First-principles data

ordered LaSe0.75S0.25 (Pm-3m); PBEsol+SOC (remark: doubtful: the k-mesh, or the interpolation on it, may be too coarse); DOS near EF (about ±0.2 eV) 0.550 states/eV per atom
Mn2Fe2PdPt (P2/m); optPBE-vdW (remark: not the ground state); DOS near EF (about ±0.2 eV) 0.930 states/eV per atom; spin polarization P close to the Fermi level -25.60 %; maximum site-projected spin moment 3.390 μB